First-principles data

Formula & Space group & Functional & Result \\
\hline
Au1 O1 Te1 Y1 & No. 67 & DFT (r2SCAN) & mean Bader charge on yttrium atoms 2.13 e; mean Bader charge on gold atoms -0.07 e; mean Bader charge on oxygen atoms -1.44 e; mean Bader charge on tellurium atoms -0.62 e \\
Pd3As2 & Ibam & DFT (r2SCAN) & mean Bader charge on palladium atoms -0.09 e; mean Bader charge on arsenic atoms 0.13 e \\
C$_{12}$H$_{8}$Cl$_{2}$FeN$_{4}$ & No. 14 & r2SCAN+rVV10 & mean Bader charge on iron atoms 1.41 e; mean Bader charge on carbon atoms 0.35 e; mean Bader charge on nitrogen atoms -1.30 e; mean Bader charge on hydrogen atoms 0.12 e; mean Bader charge on chlorine atoms -0.69 e \\
Mn1 Pt3 & No. 139 & DFT (r2SCAN) & mean Bader charge on manganese atoms 1.12 e; mean Bader charge on platinum atoms -0.37 e \\